Simulation summary

## CsYZnCl6 (cesium yttrium zinc chloride) [#149]
r2SCAN+rVV10 results
ΔE(VB1–VB2): 0.00 eV

## LaNb(PO4)2(SO4) [#9]
r2SCAN results
ΔE(VB1–VB2): 0.17 eV

## RaTcH9 (radium technetium hydride) [#194]
r2SCAN results
ΔE(VB1–VB2): 0.00 eV

## FrAgO (francium silver oxide) [#139]
r2SCAN+rVV10 results
ΔE(VB1–VB2): 0.38 eV

## CsLaCuCl5 (cesium lanthanum copper chloride) [#15]
r2SCAN+rVV10 results
ΔE(VB1–VB2): 0.00 eV

## Zn(BH4)2 [#98]
r2SCAN results
ΔE(VB1–VB2): 0.69 eV

## BaH(OH) [P4/nmm]
r2SCAN results
ΔE(VB1–VB2): 0.62 eV

## LiLuOSe [P4/nmm]
r2SCAN results
ΔE(VB1–VB2): 0.00 eV

## PbLu2S4 (lead lutetium sulfide) [#62]
r2SCAN results
ΔE(VB1–VB2): 0.00 eV

## BaSr(SeO4)2 [#148]
r2SCAN results
ΔE(VB1–VB2): 0.00 eV

## BaCa2SnBr8 (barium calcium tin bromide) [#10]
r2SCAN+rVV10 results
ΔE(VB1–VB2): 0.95 eV

## Ca3Zr3WN8 (calcium zirconium tungsten nitride) [#166]
r2SCAN results
ΔE(VB1–VB2): 0.00 eV